MACE-MPA-0 (machine-learned potential) run on WTaRh6 in P-6m2 finished: stiffness matrix element C44 = 105.8 GPa, Poisson's ratio ν_H in the Hill approximation = 0.307, longitudinal sound velocity v_l (polycrystalline) = 5.929 km s⁻¹, transverse elastic wave velocity in the polycrystal = 3.127 km s⁻¹, elastic-constant Debye temperature T_D = 426.1 K
rVV10 run on hexagonal MoSeTe in P6₃mc, #186 finished: stiffness matrix element C44 = 16.13 GPa, Poisson's ratio ν_H in the Hill approximation = 0.234
MACE-MPA-0 (machine-learned potential) run on tetragonal Zn₂SiO₄ (zinc silicate) in I4̄2m, #121 finished: stiffness matrix element C44 = 54.96 GPa, Poisson's ratio ν_H in the Hill approximation = 0.335, longitudinal sound velocity v_l (polycrystalline) = 6.026 km s⁻¹, transverse elastic wave velocity in the polycrystal = 3.000 km s⁻¹, elastic-constant Debye temperature T_D = 427.5 K [experimental value: Zn2SiO4 (willemite, R-3): Debye temperature = 815 K (298 K, calorimetric, effective value from heat capacity at room temperature)]
MACE-MPA-0 (machine-learned potential) run on trigonal PtNiCuAl₃ in P3m1, #156 finished: stiffness matrix element C44 = 34.10 GPa, Poisson's ratio ν_H in the Hill approximation = 0.400, longitudinal sound velocity v_l (polycrystalline) = 4.956 km s⁻¹, transverse elastic wave velocity in the polycrystal = 2.024 km s⁻¹, elastic-constant Debye temperature T_D = 288.4 K
PET-OMAD-S (machine-learned potential) run on rhombohedral Pb₂Zn₂S₃Se in R3̄m, #166 finished: stiffness matrix element C44 = 38.16 GPa, Poisson's ratio ν_H in the Hill approximation = 0.325, longitudinal sound velocity v_l (polycrystalline) = 3.832 km s⁻¹, transverse elastic wave velocity in the polycrystal = 1.949 km s⁻¹, elastic-constant Debye temperature T_D = 236.3 K
GGA-PBEsol run on YLi5F8 in I-4m2 finished: stiffness matrix element C44 = 36.51 GPa, Poisson's ratio ν_H in the Hill approximation = 0.305, longitudinal sound velocity v_l (polycrystalline) = 6.083 km s⁻¹, transverse elastic wave velocity in the polycrystal = 3.221 km s⁻¹, elastic-constant Debye temperature T_D = 498.1 K
GGA-PBEsol run on cubic Co₇Ga in Fm3̄m, #225 finished: stiffness matrix element C44 = 125.7 GPa, maximum spin magnetic moment on a single atom = 1.525 μB, Poisson's ratio ν_H in the Hill approximation = 0.330, longitudinal sound velocity v_l (polycrystalline) = 5.987 km s⁻¹, transverse elastic wave velocity in the polycrystal = 3.013 km s⁻¹, elastic-constant Debye temperature T_D = 456.6 K
GGA-PBEsol run on tetragonal PdCuIn₄ in I422, #97 finished: stiffness matrix element C44 = 17.17 GPa, polarization-averaged intraband plasma energy = 7.425 eV, Drude ħω_p (ab-plane component) = 7.580 eV, intraband plasma frequency ω_p (E ∥ c) = 7.104 eV, ρ × λ (directional average) = 9.608 10⁻¹⁶ Ω m², ρ_0λ within the basal plane = 9.463 10⁻¹⁶ Ω m²